Simulation summary

When As on Zn's site in ZnInGaO4 (R3m) (ordered model, charge +1, no free-carrier scattering, 1e20 defects/cm³) is calculated with PBEsol (partly with r2SCAN force constants) + T-matrix and Boltzmann transport (remark: the same calculation in r2SCAN missed its lab check on dopants that give free carriers; the defect's scattering is probably a little low; the real, disordered material conducts heat much less well; rough, as it relaxed to another structure than r2SCAN's; that move may be an artifact of one k-point), the average phonon-defect scattering rate at 0.5 THz due to force-constant changes only is 0.26 ns⁻¹ and the average phonon-defect scattering rate at 1 THz due to force-constant changes only is 6.9 ns⁻¹.